| crystal | symmetry | method | density of electronic states g(E) within roughly 0.2 eV on either side of the Fermi level [states/eV per atom] |
|---|---|---|---|
| AgCu3Ni2Sn2 | Amm2 | DFT (PBE) | 0.460 |
| ZrV2IrSi4 | Pm | DFT (PBEsol) | 0.580 |